Relaxed structures from a DFT study of Si3Ge (P-4m2) with Ga on 0.694% of the Si sites (2.5×10²⁰ cm⁻³); ordered alloy, periodic array of neutral dopants, site beside 2 Si and 2 Ge, at the undoped r2SCAN lattice

They can include metastable forms, forms that only their symmetry keeps from distorting, and reference structures, such as a clean host or a free molecule. Many lattices were held, and may come from another functional.

A doped cell (1 Ga, 48 Ge and 143 Si atoms), relaxed in r2SCAN on the undoped crystal's lattice:
192
Lattice="15.5421 0 0 0 15.5421 0 0 0 16.4779" pbc="T T T"
Ge 3.876 0.005 0
Ge 7.771 0.002 -0.001
Ge 11.666 0.005 0
Ge 3.876 3.88 0
Ge 7.771 3.884 -0.001
Ge 11.666 3.88 0
Ge 0 7.774 0.003
Ge 3.884 7.769 0.002
Ge 7.771 7.77 0.001
Ge 11.658 7.769 0.002
Ge 0 11.653 0.003
Ge 3.884 11.659 0.002
Ge 7.771 11.658 0.001
Ge 11.658 11.659 0.002
Ga 0 1.943 1.412
Si 3.89 1.943 1.416
Si 7.771 1.943 1.406
Si 11.652 1.943 1.416
Si 0 5.825 1.387
Si 3.882 5.824 1.402
Si 7.771 5.826 1.404
Si 11.66 5.824 1.402
Si 0 9.714 1.401
Si 3.883 9.714 1.403
Si 7.771 9.714 1.404
Si 11.659 9.714 1.403
Si 0 13.603 1.387
Si 3.882 13.604 1.402
Si 7.771 13.601 1.404
Si 11.66 13.604 1.402
Si 5.834 1.943 2.743
Si 9.708 1.943 2.743
Si 1.938 5.82 2.744
Si 5.826 5.827 2.744
Si 9.716 5.827 2.744
Si 13.604 5.82 2.744
Si 1.941 9.714 2.748
Si 5.827 9.714 2.746
Si 9.715 9.714 2.746
Si 13.601 9.714 2.748
Si 1.938 13.607 2.744
Si 5.826 13.601 2.744
Si 9.716 13.601 2.744
Si 13.604 13.607 2.744
Si 1.968 1.943 2.762
Si 13.574 1.943 2.762
Si 1.958 0.008 4.095
Si 5.828 0 4.09
Si 9.714 0 4.09
Si 13.584 0.008 4.095
Si 1.958 3.878 4.095
Si 5.828 3.885 4.09
Si 9.714 3.885 4.09
Si 13.584 3.878 4.095
Si 1.943 7.765 4.087
Si 5.828 7.769 4.088
Si 9.714 7.769 4.088
Si 13.599 7.765 4.087
Si 1.943 11.662 4.087
Si 5.828 11.658 4.088
Si 9.714 11.658 4.088
Si 13.599 11.662 4.087
Ge 0 0.003 5.484
Ge 7.771 -0.001 5.493
Ge 0 3.882 5.484
Ge 3.89 3.895 5.503
Ge 7.771 3.887 5.493
Ge 11.652 3.895 5.503
Ge 0 7.769 5.491
Ge 3.885 7.769 5.492
Ge 7.771 7.769 5.49
Ge 11.657 7.769 5.492
Ge 0 11.658 5.491
Ge 3.885 11.659 5.492
Ge 7.771 11.658 5.49
Ge 11.657 11.659 5.492
Ge 3.89 15.533 5.503
Ge 11.652 15.533 5.503
Si 0 1.943 6.893
Si 3.888 1.943 6.895
Si 7.771 1.943 6.894
Si 11.654 1.943 6.895
Si 0 5.824 6.892
Si 3.892 5.833 6.904
Si 7.771 5.829 6.897
Si 11.65 5.833 6.904
Si 0 9.714 6.893
Si 3.886 9.714 6.893
Si 7.771 9.714 6.888
Si 11.656 9.714 6.893
Si 0 13.604 6.892
Si 3.892 13.595 6.904
Si 7.771 13.598 6.897
Si 11.65 13.595 6.904
Si 1.943 1.943 8.238
Si 5.829 1.943 8.24
Si 9.713 1.943 8.24
Si 13.599 1.943 8.238
Si 1.943 5.829 8.238
Si 5.832 5.833 8.246
Si 9.71 5.833 8.246
Si 13.599 5.829 8.238
Si 1.943 9.714 8.236
Si 5.832 9.714 8.233
Si 9.71 9.714 8.233
Si 13.599 9.714 8.236
Si 1.943 13.598 8.238
Si 5.832 13.595 8.246
Si 9.71 13.595 8.246
Si 13.599 13.598 8.238
Si 1.943 0 9.582
Si 5.83 0 9.583
Si 9.713 0 9.583
Si 13.599 0 9.582
Si 1.943 3.886 9.582
Si 5.83 3.885 9.583
Si 9.713 3.885 9.583
Si 13.599 3.886 9.582
Si 1.943 7.773 9.582
Si 5.834 7.777 9.583
Si 9.708 7.777 9.583
Si 13.599 7.773 9.582
Si 1.943 11.655 9.582
Si 5.834 11.651 9.583
Si 9.708 11.651 9.583
Si 13.599 11.655 9.582
Ge 0 0.001 10.985
Ge 3.886 0 10.986
Ge 7.771 0 10.989
Ge 11.656 0 10.986
Ge 0 3.885 10.985
Ge 3.886 3.885 10.986
Ge 7.771 3.885 10.989
Ge 11.656 3.885 10.986
Ge 0 7.773 10.985
Ge 3.89 7.775 10.98
Ge 7.771 7.775 10.991
Ge 11.652 7.775 10.98
Ge 0 11.655 10.985
Ge 3.89 11.652 10.98
Ge 7.771 11.652 10.991
Ge 11.652 11.652 10.98
Si 0 1.943 12.391
Si 3.882 1.943 12.391
Si 7.771 1.943 12.392
Si 11.66 1.943 12.391
Si 0 5.829 12.388
Si 3.89 5.835 12.38
Si 7.771 5.829 12.391
Si 11.652 5.835 12.38
Si 0 9.714 12.391
Si 3.886 9.714 12.389
Si 7.771 9.714 12.397
Si 11.656 9.714 12.389
Si 0 13.598 12.388
Si 3.89 13.593 12.38
Si 7.771 13.598 12.391
Si 11.652 13.593 12.38
Si 1.941 1.943 13.738
Si 5.826 1.943 13.734
Si 9.716 1.943 13.734
Si 13.601 1.943 13.738
Si 1.951 5.832 13.721
Si 5.827 5.828 13.732
Si 9.715 5.828 13.732
Si 13.591 5.832 13.721
Si 1.944 9.714 13.733
Si 5.827 9.714 13.736
Si 9.715 9.714 13.736
Si 13.598 9.714 13.733
Si 1.951 13.596 13.721
Si 5.827 13.6 13.732
Si 9.715 13.6 13.732
Si 13.591 13.596 13.721
Si 5.823 0 15.079
Si 9.719 0 15.079
Si 1.933 3.899 15.069
Si 5.823 3.886 15.079
Si 9.719 3.886 15.079
Si 13.609 3.899 15.069
Si 1.942 7.77 15.075
Si 5.827 7.77 15.077
Si 9.715 7.77 15.077
Si 13.6 7.77 15.075
Si 1.942 11.658 15.075
Si 5.827 11.658 15.077
Si 9.715 11.658 15.077
Si 13.6 11.658 15.075
Si 1.933 15.528 15.069
Si 13.609 15.528 15.069
Ge 0 3.893 16.464
Ge 0 15.535 16.464

A doped cell (1 Ga, 48 Ge and 143 Si atoms), relaxed in r2SCAN on the undoped crystal's lattice:
192
Lattice="15.5421 0 0 0 15.5421 0 0 0 16.4779" pbc="T T T"
Ge 7.77 0.001 0
Ge 11.658 0.001 0
Ge 7.77 3.885 0
Ge 11.658 3.885 0
Ge 0 7.766 0.003
Ge 3.886 7.766 0.003
Ge 7.77 7.77 0.002
Ge 11.658 7.77 0.002
Ge 0 11.662 0.003
Ge 3.886 11.662 0.003
Ge 7.77 11.658 0.002
Ge 11.658 11.658 0.002
Si 3.903 1.943 1.392
Si 7.777 1.943 1.406
Si 11.651 1.943 1.406
Si 15.524 1.943 1.392
Si 0.005 5.82 1.405
Si 3.881 5.82 1.405
Si 7.769 5.827 1.404
Si 11.659 5.827 1.404
Si 0.002 9.714 1.401
Si 3.884 9.714 1.401
Si 7.77 9.714 1.404
Si 11.658 9.714 1.404
Si 0.005 13.607 1.405
Si 3.881 13.607 1.405
Si 7.769 13.601 1.404
Si 11.659 13.601 1.404
Ga 1.943 1.943 2.746
Si 5.833 1.943 2.731
Si 9.714 1.943 2.744
Si 13.595 1.943 2.731
Si 5.825 5.825 2.746
Si 9.714 5.826 2.746
Si 13.603 5.825 2.746
Si 1.943 9.714 2.749
Si 5.826 9.714 2.747
Si 9.714 9.714 2.746
Si 13.602 9.714 2.747
Si 5.825 13.603 2.746
Si 9.714 13.602 2.746
Si 13.603 13.603 2.746
Si 1.943 5.833 2.761
Si 1.943 13.595 2.761
Si 5.82 0.005 4.088
Si 9.714 0.002 4.091
Si 13.607 0.005 4.088
Si 1.943 3.903 4.1
Si 5.82 3.881 4.088
Si 9.714 3.884 4.091
Si 13.607 3.881 4.088
Si 1.943 7.777 4.087
Si 5.827 7.769 4.088
Si 9.714 7.77 4.089
Si 13.601 7.769 4.088
Si 1.943 11.651 4.087
Si 5.827 11.659 4.088
Si 9.714 11.658 4.089
Si 13.601 11.659 4.088
Si 1.943 15.524 4.1
Ge 7.766 0 5.49
Ge 11.662 0 5.49
Ge 0.008 3.9 5.497
Ge 3.878 3.9 5.497
Ge 7.766 3.886 5.49
Ge 11.662 3.886 5.49
Ge 0.001 7.77 5.493
Ge 3.885 7.77 5.493
Ge 7.77 7.77 5.491
Ge 11.658 7.77 5.491
Ge 0.001 11.658 5.493
Ge 3.885 11.658 5.493
Ge 7.77 11.658 5.491
Ge 11.658 11.658 5.491
Ge 0.008 15.527 5.497
Ge 3.878 15.527 5.497
Si 0.001 1.943 6.886
Si 3.885 1.943 6.886
Si 7.769 1.943 6.893
Si 11.658 1.943 6.893
Si 3.894 5.832 6.906
Si 7.769 5.828 6.896
Si 11.658 5.828 6.896
Si 15.533 5.832 6.906
Si 3.888 9.714 6.895
Si 7.769 9.714 6.892
Si 11.658 9.714 6.892
Si 15.54 9.714 6.895
Si 3.894 13.596 6.906
Si 7.769 13.6 6.896
Si 11.658 13.6 6.896
Si 15.533 13.596 6.906
Si 1.943 1.943 8.233
Si 5.825 1.943 8.236
Si 9.714 1.943 8.236
Si 13.603 1.943 8.236
Si 1.943 5.829 8.239
Si 5.832 5.835 8.248
Si 9.714 5.829 8.236
Si 13.595 5.835 8.248
Si 1.943 9.714 8.236
Si 5.829 9.714 8.24
Si 9.714 9.714 8.231
Si 13.598 9.714 8.24
Si 1.943 13.598 8.239
Si 5.832 13.593 8.248
Si 9.714 13.598 8.236
Si 13.595 13.593 8.248
Si 1.943 0.001 9.581
Si 5.829 0 9.582
Si 9.714 0 9.579
Si 13.599 0 9.582
Si 1.943 3.884 9.581
Si 5.829 3.885 9.582
Si 9.714 3.885 9.579
Si 13.599 3.885 9.582
Si 1.943 7.773 9.582
Si 5.832 7.775 9.589
Si 9.714 7.775 9.577
Si 13.595 7.775 9.589
Si 1.943 11.655 9.582
Si 5.832 11.652 9.589
Si 9.714 11.653 9.577
Si 13.595 11.652 9.589
Ge 0 0 10.985
Ge 3.885 0 10.985
Ge 7.772 0.001 10.985
Ge 11.656 0.001 10.985
Ge 0 3.885 10.985
Ge 3.885 3.885 10.985
Ge 7.772 3.885 10.985
Ge 11.656 3.885 10.985
Ge 0.001 7.772 10.986
Ge 3.885 7.772 10.986
Ge 7.777 7.777 10.985
Ge 11.651 7.777 10.985
Ge 0.001 11.656 10.986
Ge 3.885 11.656 10.986
Ge 7.777 11.651 10.985
Ge 11.651 11.651 10.985
Si 0.001 1.943 12.39
Si 3.884 1.943 12.39
Si 7.773 1.943 12.388
Si 11.655 1.943 12.388
Si 0 5.829 12.389
Si 3.885 5.829 12.389
Si 7.775 5.832 12.382
Si 11.652 5.832 12.382
Si 0 9.714 12.391
Si 3.885 9.714 12.391
Si 7.775 9.714 12.394
Si 11.653 9.714 12.394
Si 0 13.599 12.389
Si 3.885 13.599 12.389
Si 7.775 13.595 12.382
Si 11.652 13.595 12.382
Si 1.943 1.943 13.737
Si 5.829 1.943 13.731
Si 9.714 1.943 13.735
Si 13.598 1.943 13.731
Si 1.943 5.825 13.735
Si 5.835 5.832 13.723
Si 9.714 5.829 13.731
Si 13.593 5.832 13.723
Si 1.943 9.714 13.735
Si 5.829 9.714 13.734
Si 9.714 9.714 13.74
Si 13.598 9.714 13.734
Si 1.943 13.603 13.735
Si 5.835 13.595 13.723
Si 9.714 13.598 13.731
Si 13.593 13.595 13.723
Si 1.943 0.001 15.084
Si 1.943 3.885 15.084
Si 5.832 3.894 15.065
Si 9.714 3.888 15.076
Si 13.596 3.894 15.065
Si 1.943 7.769 15.077
Si 5.828 7.769 15.075
Si 9.714 7.769 15.078
Si 13.6 7.769 15.075
Si 1.943 11.658 15.077
Si 5.828 11.658 15.075
Si 9.714 11.658 15.078
Si 13.6 11.658 15.075
Si 5.832 15.533 15.065
Si 9.714 15.54 15.076
Si 13.596 15.533 15.065
Ge 3.9 0.008 16.473
Ge 15.527 0.008 16.473
Ge 3.9 3.878 16.473
Ge 15.527 3.878 16.473
